Q: What does rev-vdW-DF2 give for Y4ScSe7 (Cm)?
A: The electronic DOS in a window of about ±0.4 eV centered on the Fermi energy is 0.242 states/eV per atom.

Q: What does BLYP give for Fe3O4 (I4_1/amd)?
A: The electronic DOS in a window of about ±0.4 eV centered on the Fermi energy is 0.969 states/eV per atom, the spin polarization around the Fermi energy is -27.03 % and the largest atomic spin magnetic moment is 3.911 μB.
When Fe3O4 (Fd-3m) is measured, the ordered moment is 3.82 μB (single crystal, for Fe, 298 K, A (tetrahedral) site, 1.2% Ti, room temperature uncertain).

Q: What does BEEF-vdW give for MnNb2Pd (P4/mmm)?
A: The electronic DOS in a window of about ±0.4 eV centered on the Fermi energy is 0.868 states/eV per atom.

Task: estimate the DFT-r2SCAN result for a neutral Ga vacancy defect in Ba2Bi5Ga (I4mm) (32-atom supercell).
Answer: electronic DOS in a window of about ±0.4 eV centered on the Fermi energy 0.503 states/eV per atom

Q: What does rMS-RPBEl give for a neutral Al antisite on the Hf site in AlCr3Hf2 (R-3m) (24-atom supercell)?
A: The electronic DOS in a window of about ±0.4 eV centered on the Fermi energy is 1.006 states/eV per atom.

Q: What does DFT-HSE06 give for a neutral In vacancy (site 2 of 3) in CaAg6In6 (C2/m) (26-atom cell)?
A: The electronic DOS in a window of about ±0.4 eV centered on the Fermi energy is 0.311 states/eV per atom.

Task: estimate the DFT-r2SCAN result for a neutral La vacancy in LaNi4Si (Cmmm) (36-atom cell).
Answer: electronic DOS in a window of about ±0.4 eV centered on the Fermi energy 0.626 states/eV per atom

Q: What does MVS give for a neutral Te antisite on the Ga site in AgGaTe2 (R3m) (28-atom supercell) (remark: doubtful: the average over energy may be far from the value at the Fermi level itself, and can even change the other way)?
A: The electronic DOS in a window of about ±0.4 eV centered on the Fermi energy is 0.197 states/eV per atom.

Task: estimate the rMS-RPBEl result for BiPdS (P2_13).
Answer: electronic DOS in a window of about ±0.4 eV centered on the Fermi energy 0.409 states/eV per atom

Task: estimate the HSE12s result for a neutral Ge antisite on the Ga site in Ca3Ga3GePd2 (P31m) (27-atom supercell).
Answer: electronic DOS in a window of about ±0.4 eV centered on the Fermi energy 0.318 states/eV per atom

Q: What does LAK give for SiZr2 (I4/mcm)?
A: The electronic DOS in a window of about ±0.4 eV centered on the Fermi energy is 0.504 states/eV per atom.

Q: What does WC give for a neutral Au antisite on the Ni site in AuGaNi2 (P4/mmm) (32-atom supercell)?
A: The electronic DOS in a window of about ±0.4 eV centered on the Fermi energy is 0.419 states/eV per atom.